First-principles data

Calculations on ordered Cd<sub>0.5</sub>Mg<sub>0.25</sub>Zn<sub>0.25</sub>O (P1) with WC (remark: doubtful: it includes the strain energy of another functional's geometry) yield a mixing enthalpy with respect to Cm CdZnO<sub>2</sub> and Cm CdMgO<sub>2</sub> of -0.372 meV atom⁻¹.